Calculated properties

## amorphous InGaZnO4 of low density (4.75 g/cm³), Zn atom (bonded to 3 O; 3.03 Å from the defect) at an O vacancy holding one H (charge +1; as H on metal; the missing O was bonded to 3 In; nearest metals In at 2.2 Å, In at 2.2 Å, In at 3.0 Å, Zn at 3.2 Å and In at 3.7 Å)
LAK on r2SCAN geometries results
remark: such values missed their lab check; a learned potential made the glass
⁶⁷Zn quadrupole coupling C_Q (eQV_zz/h): 54.5 MHz